We ran transition-state theory on optB88-vdW//r2SCAN+rVV10 on (dimethylamino)dimethyl(octyl)silane adsorbed on SiOCH model surface of methylated a-SiO2 (2.8 Si-CH3/nm², 1.4 OH/nm²) (slab cell with a surface area of 2.90 nm²) (remark: not checked against measurements; one patch of a glass that a learned potential made; the slab may have a lower form) and found that its Arrhenius activation energy for molecular desorption (250 °C) is 1.31 eV, its 150 °C rate constant for desorption as the intact molecule, as log10(k/s⁻¹) is 5.3, its 250 °C rate constant for desorption as the intact molecule, as log10(k/s⁻¹) is 8.3, its 350 °C rate constant for desorption as the intact molecule, as log10(k/s⁻¹) is 10.3 and its 450 °C rate constant for desorption as the intact molecule, as log10(k/s⁻¹) is 11.7.